Calculations on neutral interstitial Sc (Sc_{i}) in orthorhombic In2ScS4 (Imma, #74) (vs. pure elements, 28 atoms/cell) with r2SCAN+SOC (remark: doubtful: it includes the strain energy of another functional's geometry) yield a formation energy E_f of -2.49 eV.
Calculations on a Mg atom occupying a Be lattice site (MgBe) in tetragonal Sn2CdBeAs4 (I-42m, #121) (1 out of 5) with DFT-HSE06 (remark: doubtful: it includes the strain energy of another functional's geometry) yield a ΔE_sub of -0.26 eV.
With DFT-r2SCAN, we obtain for orthorhombic GaInAs2 (Cmmm, #65) an E_form of -0.33 eV per atom.
Calculations on a hexagonal ScCaB4(11-20) slab (P6/mmm, #191) (t_film = 7.9 Å) with PET-OMAD-S (machine-learned potential) yield an E_surf of 2.17 J/m^2.
With r2SCAN+D3(BJ), we obtain for monoclinic TiBrCl (Cm, #8) (remark: doubtful) a hole conductivity effective mass (directional harmonic mean) of 1.010 m_e.
With r2SCAN+SOC, we obtain for a hexagonal ZnKSb(11-20) slab (P-6m2, #187) (t_film = 4.5 Å) a computed VBM–CBM gap of 1.15 eV.
Calculations on BaCoF6 (R-3m) with r2SCAN+rVV10 yield an E_form of -2.85 eV per atom.
With r2SCAN+SOC, we obtain for Ag13Al2Ga11O26 (P-1) (far pair) (remark: doubtful: it includes the strain energy of another functional's geometry) a pair binding energy (negative = bound) of -0.004 eV.
Calculations on TiRu2Ge (Fm-3m) with SOGGA yield an electronic density of states near the Fermi level (within about 0.4 eV) of 0.160 states/eV per atom.
With optPBE-vdW, we obtain for monoclinic Tl2CsH3F6 (C2/m, #12) (remark: doubtful: it includes the strain energy of another functional's geometry) a mixing enthalpy with respect to R-3m CsHF2 and R-3m TlHF2 of -1.186 meV per atom.
Calculations on neutral H in an interstitial position (H_{i}) in rhombohedral Cr2MnGeS6 (R3, #146) (vs. pure elements, 30 atoms/cell) with DFT-r2SCAN yield a formation energy E_f of 0.40 eV.
With DFT-r2SCAN, we obtain for orthorhombic Ni4Pt2Pd2Co (Imm2, #44) an electronic density of states near the Fermi level (within about 0.4 eV) of 0.943 states/eV per atom, a spin polarisation near the Fermi level of -63.94 %, a maximum atom-resolved spin moment of 2.201 Bohr magnetons and a mixing enthalpy with respect to I4/mmm CoPt4Ni4 and I4/mmm CoPd4Ni4 of -7.282 meV per atom.